First-principles data

With LDA, we obtain for a two-dimensional (2D) nanosheet of MnPdTe<sub>2</sub> [R3m] (thickness of 3 layers) (remark: doubtful) a work function of 4.95 eV.
Calculations on Pb<sub>2</sub>Cd<sub>2</sub>S<sub>3</sub>Te [Cm] with r²SCAN yield a volume of 25.7 Å³ per atom.
With BLYP, we obtain for the (110) surface of Sc4ZrPd5 [P4/mmm] (9.1 Å film) a density of states within about 0.2 eV of the Fermi level of 0.795 states/eV per atom.
Calculations on CdZn<sub>4</sub>O<sub>5</sub> [I-4m2] with M06-2X yield a theoretical widest gap near the Fermi level of 5.205 eV and a theoretical gap between filled and empty levels of 5.205 eV.
With r²SCAN, we obtain for an As-on-Se substitution (As<sub>Se</sub>) (site 4 of 6) in TeSe<sub>3</sub>O [P1] (1 out of 18) a substitution energy of 1.33 eV.
Calculations on Hf<sub>4</sub>Bi<sub>3</sub>Sb<sub>5</sub> [Fmm2] with r2SCAN+SOC yield a formation energy of -0.26 eV per atom.
Calculations on a (100) surface slab of AgZn<sub>2</sub>GaS<sub>4</sub> (t<sub>film</sub> ≈ 11 Å, surface ∥ parent {110}_tet, O replacing the outermost S) with r²SCAN yield a theoretical smallest direct gap of 2.257 eV.
With r²SCAN, we obtain for Ag<sub>4</sub>Fe<sub>2</sub>Sn<sub>2</sub>Se<sub>7</sub>S [Pm] (remark: not the ground state; doubtful: it includes the strain energy of another functional's geometry) a formation energy of -0.31 eV per atom.
Calculations on a (010)-oriented surface of TiNb<sub>2</sub>Mo<sub>3</sub> [Amm2] (4.6 Å thick film) with AM05 (remark: doubtful: it includes the strain energy of another functional's geometry) yield a surface energy of 2.74 J/m².
With PET-MAD-S 1.6 (machine-learned potential), we obtain for a S-on-As substitution (S<sub>As</sub>) in In<sub>2</sub>AsSb [P4/nmm] (1 out of 8) a substitution energy of -0.51 eV.
Calculations on the (010) surface of Nb3B4 [Immm] (4.9 Å film) with r²SCAN yield a mean distance to the nearest neighbour of 2.034 Å, a distance between the film's outermost nuclei of 3.248 Å and a shortest distance between two atoms of 1.788 Å.
Calculations on a (100)-oriented surface of Co<sub>2</sub>N (dicobalt nitride) [Pnnm] (6.3 Å thick film) with r²SCAN (remark: doubtful: the average over energy may be far from the value at the Fermi level itself, and can even change the other way) yield a density of states within about 0.2 eV of the Fermi level of 0.943 states/eV per atom.
Calculations on a (110)-oriented surface of Sn<sub>4</sub>SeTe<sub>3</sub> [P2/c] (11.1 Å thick film) with optB88-vdW yield an ionization potential of 4.20 eV.
Calculations on La<sub>4</sub>PdAg<sub>3</sub> [Pmm2] with r²SCAN yield a lattice constant a of 4.036 Å, a lattice constant b of 4.891 Å and a lattice constant c of 11.36 Å.
With r2SCAN+SOC, we obtain for a (111)-oriented surface of Y<sub>6</sub>Al<sub>2</sub>N [Fm-3m] (5.5 Å thick film) a work function of 3.71 eV.
With PET-OMat-S (machine-learned potential), we obtain for Sc<sub>2</sub>Au<sub>3</sub>In [P-3m1] a shear modulus (Hill average) of 26.28 GPa, a Young's modulus (Hill average) of 72.09 GPa, an elastic constant C11 of 149.2 GPa, an elastic constant C12 of 80.22 GPa, an elastic constant C13 of 62.98 GPa and an elastic constant C33 of 137.0 GPa.
Calculations on TiRuFeGe [F-43m] with HSE06 yield a theoretical band gap of 1.34 eV.
With r²SCAN, we obtain for a neutral Ga-on-As antisite (site 3 of 3) in Ga4Al2As3Sb3 [P3m1] (36-atom cell, from the pure elements) (remark: doubtful) a formation energy of 2.55 eV.
Calculations on Sc<sub>3</sub>BiSe<sub>4</sub>TeS [Cm] with r2SCAN+rVV10 yield a density of 5.237 g/cm³, a mean distance to the nearest neighbour of 2.695 Å, a lattice constant a of 19.21 Å, a lattice constant b of 3.939 Å, a lattice constant c of 6.912 Å and a β of the conventional cell of 96.46 °.
Calculations on a (10-10)-oriented surface of Y<sub>6</sub>RuGa<sub>2</sub> [P-62m] (6.7 Å thick film) with GGA-PBEsol yield a surface energy of 1.18 J/m².
Calculations on a Ba-on-Sc substitution (Ba<sub>Sc</sub>) in scandium aluminate perovskite [Pnma] (1 out of 8) with GGA-PBEsol (remark: doubtful: two programs disagree under PBEsol) yield a substitution energy of 6.16 eV.
Calculations on Ta<sub>4</sub>W<sub>5</sub> [P-3m1] with r²SCAN yield a density of states within about 0.2 eV of the Fermi level of 0.655 states/eV per atom.
With r2SCAN+D3(BJ), we obtain for a neutral Al vacancy (site 2 of 2) in Sc5Al3N8 [P4mm] (32-atom cell, from the pure elements) a formation energy of 8.03 eV.
Calculations on Co [Fm-3m] with r²SCAN yield a net magnetic moment of 1.82 μB per atom. Experimentally, it has a saturation moment per atom of 1.7 μB (fcc, bulk phase value).